Calculated properties

Crystal & Space group & System & Theory & Remark & Result \\
\hline
4H-SiC & P63mc & vacancy of Si next to interstitial H, 4H polytype, charge -2, spin 1/2, on the quasi-cubic site of Si, about C1 symmetry, nucleus: C with 3 Si at 1.83 to 1.84 Å, with the most spin & r²SCAN on HSE06 geometries & in a test radical the isotropic part was over 25% off the all-electron value & carbon-13 contact hyperfine coupling 152 MHz; dipolar part of the ¹³C hyperfine interaction, (A∥ − A_iso)/2 59.7 MHz \\
diamond (carbon) & - & O(C), charge -1, spin 1/2, about Cs symmetry, nucleus: C with 4 C at 1.54 to 1.55 Å, 2.51 Å from the atom with the most spin, mean of 2 alike & PBEsol on HSE06 geometries & - & carbon-13 contact hyperfine coupling 17.3 MHz; dipolar part of the ¹³C hyperfine interaction, (A∥ − A_iso)/2 1.19 MHz; net spin within the atom's Voronoi cell 0.008 electrons \\